Calculated properties

We ran rev-vdW-DF2 on the band of the O-H stretch of OH bonded to Ru and Si (one mode per cell) at the reacting site after the step O-Ru(C5H5)* + HCOOH → O-Ru(O2CH)* + CpH (earlier: RuCp2 binds at O-H and loses Cp as CpH) on OH-terminated α-cristobalite SiO2(101) with 4.9 single Si-OH groups per nm² (1.6 nm² cell) (remark: the product may have lower forms) and found that its mean length of the stretching bonds is 0.975 Å.